[r²SCAN] amorphous InGaZnO4, O atom (bonded to 1 In, 1 Ga and 1 Zn; 3.03 Å from the defect) at an O vacancy holding two H (charge +2; as one H on metal and a hydroxyl; the missing O was bonded to 1 In, 1 Ga and 1 Zn; nearest metals Zn at 1.9 Å, Ga at 2.0 Å, In at 2.5 Å, Ga at 2.7 Å and Ga at 3.1 Å) (remark: such values missed their lab check; a learned potential made the glass): ¹⁷O quadrupole coupling constant (C_Q) = -3.85 MHz, η (EFG) = 0.77